We ran TM on Ir1 Mg1 Pt1 Sc1 (P4mm) and found that its DOS near E<sub>F</sub> (about ±0.2 eV) is 0.281 states/eV per atom, its direction-averaged Drude plasma frequency is 3.355 eV, its Drude ħω_p (ab-plane component) is 3.073 eV, its ω<sub>p</sub> ∥ c is 3.856 eV, its directionally averaged resistivity–mean free path product is 26.88 10⁻¹⁶ Ω m² and its ab-plane ρ × λ is 33.32 10⁻¹⁶ Ω m².

We ran HSE on La2BiO2 (I4/mmm) (+1.6% biaxial strain in the (001) plane) and found that its DOS near E<sub>F</sub> (about ±0.2 eV) is 0.134 states/eV per atom, its E(ε) − E(0) is 5.291 meV atom⁻¹ and its mean in-plane stress σ<sub>∥</sub> (positive = tensile) is 2.177 GPa.

When Ag1 Ba2 (I4/mcm) is calculated with vdW-DF3-opt1, the DOS near E<sub>F</sub> (about ±0.2 eV) is 1.262 states/eV per atom.

We ran DFT-LDA on Cu1 Ni2 Ru1 (P-6m2) (-0.5% (11-20) biaxial strain) and found that its DOS near E<sub>F</sub> (about ±0.2 eV) is 1.045 states/eV per atom and its avg. Fermi velocity v<sub>F</sub> is 3.257 10⁵ m/s.

We ran GGA-PBEsol on Ti1 W1 (P4/nmm) and found that its DOS near E<sub>F</sub> (about ±0.2 eV) is 1.456 states/eV per atom, its avg. Fermi velocity v<sub>F</sub> is 3.278 10⁵ m/s, its Voigt–Reuss–Hill shear modulus is 66.22 GPa, its Young's modulus (Voigt–Reuss–Hill average) is 177.7 GPa, its single-crystal elastic constant C11 is 327.2 GPa and its single-crystal elastic constant C12 is 129.3 GPa.

We ran r²SCAN on C49 hafnium digermanide (-2% [001] uniaxial strain) and found that its DOS near E<sub>F</sub> (about ±0.2 eV) is 0.281 states/eV per atom, its E(ε) − E(0) is 4.432 meV atom⁻¹ and its tension-positive uniaxial stress is -3.904 GPa.

When Cu1 Ir1 Pt2 (Pmmm) is calculated with DFT-LDA, the DOS near E<sub>F</sub> (about ±0.2 eV) is 1.101 states/eV per atom and the avg. Fermi velocity v<sub>F</sub> is 2.831 10⁵ m/s.

We ran HSE on B1 N1 Ti2 (Cmcm) (+0.75% [100]/[010] shear strain) and found that its DOS near E<sub>F</sub> (about ±0.2 eV) is 0.225 states/eV per atom, its E(ε) − E(0) is 0.271 meV atom⁻¹ and its shear stress σ<sub>s</sub> is 1.129 GPa.

We ran r²SCAN on Ba1 P2 (I4<sub>1</sub>/amd) (remark: doubtful) and found that its DOS near E<sub>F</sub> (about ±0.2 eV) is 0.285 states/eV per atom.

We ran GGA-PBEsol on B4 Ga1 N3 P2 (Cm) and found that its DOS near E<sub>F</sub> (about ±0.2 eV) is 0.114 states/eV per atom.

When Ag2 Al1 Ba1 Mg1 (Imm2) is calculated with r²SCAN (remark: doubtful: it relaxed to a cell whose proportions differ from the given one's by over 8%), the DOS near E<sub>F</sub> (about ±0.2 eV) is 0.551 states/eV per atom.

We ran r²SCAN on TiZr2 (I4/mmm) and found that its DOS near E<sub>F</sub> (about ±0.2 eV) is 1.296 states/eV per atom, its avg. Fermi velocity v<sub>F</sub> is 2.792 10⁵ m/s, its direction-averaged Drude plasma frequency is 4.320 eV, its Drude ħω_p (ab-plane component) is 4.146 eV, its ω<sub>p</sub> ∥ c is 4.650 eV and its directionally averaged resistivity–mean free path product is 9.197 10⁻¹⁶ Ω m².

We ran WC on Cu1 Pt1 Zr4 (Cmmm) and found that its DOS near E<sub>F</sub> (about ±0.2 eV) is 0.748 states/eV per atom.

We ran SG4 on Zr2Zn3Si (Pmm2) and found that its DOS near E<sub>F</sub> (about ±0.2 eV) is 0.419 states/eV per atom.

When Ge1 Ti1 Zr1 (P-62m) is calculated with HSE, the DOS near E<sub>F</sub> (about ±0.2 eV) is 0.428 states/eV per atom.

When AlB2-type scandium diboride (+1.5% [0001] uniaxial strain) is calculated with rVV10, the DOS near E<sub>F</sub> (about ±0.2 eV) is 0.323 states/eV per atom, the avg. Fermi velocity v<sub>F</sub> is 5.833 10⁵ m/s, the E(ε) − E(0) is 2.423 meV atom⁻¹ and the tension-positive uniaxial stress is 5.117 GPa.

We ran optB88-vdW on Ir1 Nb2 Pt5 (I4/mmm) (-1% [100] uniaxial strain) and found that its DOS near E<sub>F</sub> (about ±0.2 eV) is 0.968 states/eV per atom.

When Mo1 Ru3 (P6<sub>3</sub>/mmc) is calculated with DFT-LDA, the DOS near E<sub>F</sub> (about ±0.2 eV) is 0.958 states/eV per atom.

We ran r²SCAN+D3(BJ) on strontium disilicide (P6<sub>3</sub>mc) (same cell size and shape as BaSi<sub>2</sub>) and found that its DOS near E<sub>F</sub> (about ±0.2 eV) is 0.129 states/eV per atom.

We ran SG4 on Pt1 Si1 Zn1 (F-43m) and found that its DOS near E<sub>F</sub> (about ±0.2 eV) is 0.383 states/eV per atom, its avg. Fermi velocity v<sub>F</sub> is 10.21 10⁵ m/s, its Voigt–Reuss–Hill shear modulus is 12.33 GPa, its Young's modulus (Voigt–Reuss–Hill average) is 36.05 GPa, its single-crystal elastic constant C11 is 168.9 GPa and its single-crystal elastic constant C12 is 150.6 GPa.

When Fe2 Ni1 Pt5 (I4/mmm) (-3.6% (001) biaxial strain, out-of-plane dimension fixed) is calculated with r²SCAN, the DOS near E<sub>F</sub> (about ±0.2 eV) is 0.662 states/eV per atom, the spin polarization near E<sub>F</sub> is -42.07 %, the maximum spin magnetic moment on a single atom is 3.426 μB, the E(ε) − E(0) is 68.01 meV atom⁻¹ and the mean in-plane stress σ<sub>∥</sub> (positive = tensile) is -23.51 GPa.

When metallic silver (+3% (111) biaxial strain, out-of-plane dimension fixed) is calculated with DFT-LDA, the DOS near E<sub>F</sub> (about ±0.2 eV) is 0.281 states/eV per atom, the avg. Fermi velocity v<sub>F</sub> is 13.77 10⁵ m/s, the direction-averaged Drude plasma frequency is 8.849 eV, the Drude ħω_p (ab-plane component) is 8.814 eV, the ω<sub>p</sub> ∥ c is 8.917 eV and the directionally averaged resistivity–mean free path product is 8.839 10⁻¹⁶ Ω m². As measured, unstrained Ag (Fm-3m) has a plasma energy of 9.1 eV (300 K, infrared Drude fit), a plasma energy of 9 eV and a plasma energy of 9.1 eV (Drude model parameter).

We ran HSE on V2NiSi2 (P4/mbm) (on the lattice of Ti2NiSi2) and found that its DOS near E<sub>F</sub> (about ±0.2 eV) is 0.511 states/eV per atom.

We ran r²SCAN+rVV10 on Au4 Ga1 Sc2 Zn1 (P4/mmm) and found that its DOS near E<sub>F</sub> (about ±0.2 eV) is 0.453 states/eV per atom.